{"formula": "RbSbBrF3", "sg": "P-1", "xc": "AMSET without the carriers' screening of phonons (r2SCAN's bands fitted to HSE06's, with spin-orbit coupling)", "Fröhlich scattering fraction for holes in the impurity-free crystal at 600 K [%]": 95, "AMSET p-type PF_best/PF_worst at 600 K and the optimal doping for the best axis": 41.5, "maximum p-type power factor along the best axis at 600 K from AMSET [μW/(cm K²)]": 1.2, "hole conductivity σ_p from AMSET (10¹⁹ holes/cm³, 600 K) [S/cm]": 0.00, "μ_h (p = 10¹⁹ cm⁻³, 600 K, AMSET) [cm²/Vs]": 0.0}
{"formula": "Bi3InSe6", "sg": "R3m", "xc": "AMSET without the carriers' screening of phonons (r2SCAN's bands fitted to HSE06's, with spin-orbit coupling)", "Fröhlich scattering fraction for holes in the impurity-free crystal at 600 K [%]": 92, "AMSET p-type PF_best/PF_worst at 600 K and the optimal doping for the best axis": 10.1, "maximum p-type power factor along the best axis at 600 K from AMSET [μW/(cm K²)]": 3.3, "hole conductivity σ_p from AMSET (10¹⁹ holes/cm³, 600 K) [S/cm]": 78, "μ_h (p = 10¹⁹ cm⁻³, 600 K, AMSET) [cm²/Vs]": 45}
{"formula": "RbK2Ag3As2", "sg": "R-3m", "xc": "AMSET without the carriers' screening of phonons (r2SCAN's bands fitted to HSE06's, with spin-orbit coupling)", "Fröhlich scattering fraction for holes in the impurity-free crystal at 600 K [%]": 95, "AMSET p-type PF_best/PF_worst at 600 K and the optimal doping for the best axis": 2.9, "maximum p-type power factor along the best axis at 600 K from AMSET [μW/(cm K²)]": 15.0, "hole conductivity σ_p from AMSET (10¹⁹ holes/cm³, 600 K) [S/cm]": 11, "μ_h (p = 10¹⁹ cm⁻³, 600 K, AMSET) [cm²/Vs]": 7}
{"formula": "NaTlTe", "sg": "P4/nmm", "xc": "AMSET without the carriers' screening of phonons (r2SCAN's bands fitted to HSE06's, with spin-orbit coupling)", "Fröhlich scattering fraction for holes in the impurity-free crystal at 600 K [%]": 90, "AMSET p-type PF_best/PF_worst at 600 K and the optimal doping for the best axis": 9.0, "maximum p-type power factor along the best axis at 600 K from AMSET [μW/(cm K²)]": 28.1, "hole conductivity σ_p from AMSET (10¹⁹ holes/cm³, 600 K) [S/cm]": 18, "μ_h (p = 10¹⁹ cm⁻³, 600 K, AMSET) [cm²/Vs]": 11}
{"formula": "Sc3InS6", "sg": "R3", "xc": "AMSET without the carriers' screening of phonons (r2SCAN's bands fitted to HSE06's, with spin-orbit coupling)", "Fröhlich scattering fraction for holes in the impurity-free crystal at 600 K [%]": 98, "AMSET p-type PF_best/PF_worst at 600 K and the optimal doping for the best axis": 1.3, "maximum p-type power factor along the best axis at 600 K from AMSET [μW/(cm K²)]": 8.0, "hole conductivity σ_p from AMSET (10¹⁹ holes/cm³, 600 K) [S/cm]": 10, "μ_h (p = 10¹⁹ cm⁻³, 600 K, AMSET) [cm²/Vs]": 6}
{"formula": "ternary skutterudite Ge3Ir2Se3", "xc": "AMSET without the carriers' screening of phonons (r2SCAN's bands fitted to HSE06's, with spin-orbit coupling)", "Fröhlich scattering fraction for holes in the impurity-free crystal at 600 K [%]": 98, "AMSET p-type PF_best/PF_worst at 600 K and the optimal doping for the best axis": 1.1, "maximum p-type power factor along the best axis at 600 K from AMSET [μW/(cm K²)]": 9.5, "hole conductivity σ_p from AMSET (10¹⁹ holes/cm³, 600 K) [S/cm]": 233, "μ_h (p = 10¹⁹ cm⁻³, 600 K, AMSET) [cm²/Vs]": 145}
{"formula": "Al2Te2Se", "sg": "Cc", "xc": "AMSET without the carriers' screening of phonons (r2SCAN's bands fitted to HSE06's, with spin-orbit coupling)", "Fröhlich scattering fraction for holes in the impurity-free crystal at 600 K [%]": 95, "AMSET p-type PF_best/PF_worst at 600 K and the optimal doping for the best axis": 1.6, "maximum p-type power factor along the best axis at 600 K from AMSET [μW/(cm K²)]": 7.7, "hole conductivity σ_p from AMSET (10¹⁹ holes/cm³, 600 K) [S/cm]": 16, "μ_h (p = 10¹⁹ cm⁻³, 600 K, AMSET) [cm²/Vs]": 10}
{"formula": "HgZn3S4", "sg": "Pmn21", "xc": "AMSET without the carriers' screening of phonons (r2SCAN's bands fitted to HSE06's, with spin-orbit coupling)", "Fröhlich scattering fraction for holes in the impurity-free crystal at 600 K [%]": 96, "AMSET p-type PF_best/PF_worst at 600 K and the optimal doping for the best axis": 1.3, "maximum p-type power factor along the best axis at 600 K from AMSET [μW/(cm K²)]": 10.7, "hole conductivity σ_p from AMSET (10¹⁹ holes/cm³, 600 K) [S/cm]": 8, "μ_h (p = 10¹⁹ cm⁻³, 600 K, AMSET) [cm²/Vs]": 5}
{"formula": "TaRhSn", "sg": "F-43m", "xc": "AMSET without the carriers' screening of phonons (r2SCAN's bands fitted to HSE06's, with spin-orbit coupling)", "Fröhlich scattering fraction for holes in the impurity-free crystal at 600 K [%]": 84, "AMSET p-type PF_best/PF_worst at 600 K and the optimal doping for the best axis": 1.0, "maximum p-type power factor along the best axis at 600 K from AMSET [μW/(cm K²)]": 69.8, "hole conductivity σ_p from AMSET (10¹⁹ holes/cm³, 600 K) [S/cm]": 21, "μ_h (p = 10¹⁹ cm⁻³, 600 K, AMSET) [cm²/Vs]": 13}
{"formula": "Nb2Se9", "sg": "P-1", "xc": "AMSET without the carriers' screening of phonons (r2SCAN's bands fitted to HSE06's, with spin-orbit coupling)", "Fröhlich scattering fraction for holes in the impurity-free crystal at 600 K [%]": 98, "AMSET p-type PF_best/PF_worst at 600 K and the optimal doping for the best axis": 4.1, "maximum p-type power factor along the best axis at 600 K from AMSET [μW/(cm K²)]": 2.9, "hole conductivity σ_p from AMSET (10¹⁹ holes/cm³, 600 K) [S/cm]": 1, "μ_h (p = 10¹⁹ cm⁻³, 600 K, AMSET) [cm²/Vs]": 1}
{"formula": "CuAlTe2 (copper aluminum ditelluride)", "sg": "I-42d", "xc": "AMSET without the carriers' screening of phonons (r2SCAN's bands fitted to HSE06's, with spin-orbit coupling)", "Fröhlich scattering fraction for holes in the impurity-free crystal at 600 K [%]": 94, "AMSET p-type PF_best/PF_worst at 600 K and the optimal doping for the best axis": 1.1, "maximum p-type power factor along the best axis at 600 K from AMSET [μW/(cm K²)]": 24.1, "hole conductivity σ_p from AMSET (10¹⁹ holes/cm³, 600 K) [S/cm]": 68, "μ_h (p = 10¹⁹ cm⁻³, 600 K, AMSET) [cm²/Vs]": 43}
{"formula": "Cu2CdGeTeS3", "sg": "Cm", "xc": "AMSET without the carriers' screening of phonons (r2SCAN's bands fitted to HSE06's, with spin-orbit coupling)", "Fröhlich scattering fraction for holes in the impurity-free crystal at 600 K [%]": 91, "AMSET p-type PF_best/PF_worst at 600 K and the optimal doping for the best axis": 3.5, "maximum p-type power factor along the best axis at 600 K from AMSET [μW/(cm K²)]": 43.6, "hole conductivity σ_p from AMSET (10¹⁹ holes/cm³, 600 K) [S/cm]": 28, "μ_h (p = 10¹⁹ cm⁻³, 600 K, AMSET) [cm²/Vs]": 17}